Calculated properties

crystal, space group, system, functional, remark, result
WMo3S4Te4, Cm, "Sb-for-Te substitution (Sb_Te) (site 4 of 4), 1 in 16", r2SCAN+D3(BJ), -, lattice constant a 27.20 Å; lattice constant b 3.358 Å; lattice constant c 5.796 Å; mean distance from the doped site to its 3 nearest neighbours 2.744 Å; change in volume per atom -0.706 %
In3Ga2Al2As7, I-4m2, -, r²SCAN, -, lattice constant a 4.135 Å; lattice constant c 41.15 Å
fluorite-type AuIn2, -, "Sb-for-In substitution (Sb_In), 1 in 16", r²SCAN, -, lattice constant a 6.588 Å; mean distance from the doped site to its 4 nearest neighbours 2.879 Å; change in volume per atom 1.060 %
RhAgF6, R-3, "Li-for-Ag substitution (Li_Ag), 1 in 4", r²SCAN, -, lattice constant a 5.035 Å; lattice constant c 14.32 Å; mean distance from the doped site to its 6 nearest neighbours 2.098 Å; change in volume per atom -1.637 %
Sn3Si5C6Ge2, R3m, -, r2SCAN+rVV10, -, lattice constant a 3.275 Å; lattice constant c 77.27 Å
MgLaRhGe2, I-4m2, -, r²SCAN, -, lattice constant a 4.208 Å; lattice constant c 11.18 Å; density 6.900 g/cm³; mean distance to the nearest neighbour 2.706 Å; shortest distance between two atoms 2.552 Å
CdHgS2, P3m1, -, r²SCAN, -, lattice constant a 4.180 Å; lattice constant c 13.60 Å
Mn5Si3, P63/mcm, "Fe substituting for Mn (15-fold site), 1 in 20", PBEsol, -, lattice constant a 6.659 Å; lattice constant c 4.525 Å; mean distance from the doped site to its 15 nearest neighbours 2.654 Å; change in volume per atom -0.132 %
Co5Ga4Al, P4/mmm, -, r²SCAN, -, lattice constant a 2.841 Å; lattice constant c 14.19 Å; density 8.708 g/cm³; mean distance to the nearest neighbour 2.458 Å; shortest distance between two atoms 2.453 Å
RbVN2, Fd-3m, -, HSE06, -, lattice constant a 8.204 Å
Zr4NbC5, R-3m, -, r²SCAN, -, lattice constant a 3.295 Å; lattice constant c 40.42 Å
TiAl2, Cmmm, "Mo substituting for Al (site 1 of 3), 1 in 24", r²SCAN, -, lattice constant a 3.926 Å; lattice constant b 11.98 Å; lattice constant c 4.016 Å; mean distance from the doped site to its 12 nearest neighbours 2.774 Å; change in volume per atom 0.126 %
Ba2Ru7O18, P-1, "Au substituting for Ru (site 4 of 4), 1 in 7", r²SCAN, doubtful, lattice constant a 6.873 Å; lattice constant b 7.171 Å; lattice constant c 7.451 Å; mean distance from the doped site to its 6 nearest neighbours 2.137 Å; change in volume per atom 2.204 %
β-PbO, Pbcm, "Na-for-Pb substitution (Na_Pb), 1 in 16", rVV10, -, lattice constant a 5.891 Å; lattice constant b 5.523 Å; lattice constant c 4.846 Å; mean distance from the doped site to its 4 nearest neighbours 2.376 Å; change in volume per atom -1.594 %
BaZnIn3, I4mm, "Mg-for-Zn substitution (Mg_Zn), 1 in 5", r²SCAN, -, lattice constant a 4.819 Å; lattice constant c 12.03 Å; mean distance from the doped site to its 5 nearest neighbours 2.909 Å; change in volume per atom 1.749 %
MoO2, R3m, -, r2SCAN+D3(BJ), -, lattice constant a 2.809 Å; lattice constant c 14.80 Å
BaPbHf2O6, Amm2, -, HSE06, -, lattice constant a 8.311 Å; lattice constant b 5.870 Å; lattice constant c 5.931 Å
La2AuCu2, P4/mbm, "Cd-for-Cu substitution (Cd_Cu), 1 in 12", r²SCAN, -, lattice constant a 7.564 Å; lattice constant c 4.051 Å; mean distance from the doped site to its nearest neighbour 2.671 Å; change in volume per atom 1.740 %
L12 FePd3, Pm-3m, "Cu-for-Pd substitution (Cu_Pd), 1 in 24", PBEsol, -, lattice constant a 3.818 Å; mean distance from the doped site to its 12 nearest neighbours 2.672 Å; change in volume per atom -0.651 %
MoPd9Ag2, P4/mmm, "Au-for-Pd substitution (Au_Pd) (site 1 of 4), 1 in 18", r²SCAN, -, lattice constant a 3.946 Å; lattice constant c 11.85 Å; mean distance from the doped site to its 12 nearest neighbours 2.753 Å; change in volume per atom 0.737 %
Ni2In3, P-3m1, "Re-for-Ni substitution (Re_Ni), 1 in 12", r²SCAN, -, lattice constant a 4.411 Å; lattice constant c 5.308 Å; mean distance from the doped site to its 11 nearest neighbours 2.792 Å; change in volume per atom 1.681 %
Y3Sc4InN8, P-4m2, -, r²SCAN, -, lattice constant a 4.693 Å; lattice constant c 9.313 Å
RbGaSbH, P3m1, -, r²SCAN, -, lattice constant a 4.396 Å; lattice constant c 6.299 Å
Rb2PdF5, P4/mmm, "Br-for-F substitution (Br_F) (6-fold site), 1 in 20", r²SCAN, -, lattice constant a 6.178 Å; lattice constant c 4.410 Å; mean distance from the doped site to its 2 nearest neighbours 2.451 Å; change in volume per atom 9.688 %
Sc5As4Se, I4/m, -, r²SCAN, -, lattice constant a 8.652 Å; lattice constant c 5.469 Å
PbO2, Pnma, "Hf-for-Pb substitution (Hf_Pb), 1 in 8", r²SCAN, -, lattice constant a 7.970 Å; lattice constant b 3.524 Å; lattice constant c 5.615 Å; mean distance from the doped site to its 7 nearest neighbours 2.167 Å; change in volume per atom -1.415 %
LaYGa2, P4/mmm, "Cd-for-Ga substitution (Cd_Ga), 1 in 16", r²SCAN, -, lattice constant a 3.685 Å; lattice constant c 7.329 Å; mean distance from the doped site to its 13 nearest neighbours 3.364 Å; change in volume per atom 0.925 %
YGe, Pnma, "Al-for-Ge substitution (Al_Ge), 1 in 16", r²SCAN, -, lattice constant a 7.989 Å; lattice constant b 3.948 Å; lattice constant c 5.790 Å; mean distance from the doped site to its 9 nearest neighbours 2.969 Å; change in volume per atom 0.571 %
CaTl2Br4, C2/m, -, HSE06, -, lattice constant a 14.59 Å; lattice constant b 4.310 Å; lattice constant c 9.257 Å; density 4.983 g/cm³; mean distance to the nearest neighbour 3.006 Å; β of the conventional cell 118.4 °
HfMoSn2Se8, C2/m, -, r2SCAN+rVV10, not the ground state, lattice constant a 12.08 Å; lattice constant b 7.420 Å; lattice constant c 8.977 Å; density 6.322 g/cm³; mean distance to the nearest neighbour 2.629 Å; β of the conventional cell 131.7 °
rhombohedral BaTiO3, R3m, "Si-for-Ti substitution (Si_Ti), 11.1% Si", HSE06, -, lattice constant a 5.711 Å; lattice constant c 7.021 Å; mean distance from the doped site to its 6 nearest neighbours 2.034 Å; change in volume per atom 1.519 %
VNiGa, P-6m2, -, PBEsol, -, lattice constant a 4.060 Å; lattice constant c 2.613 Å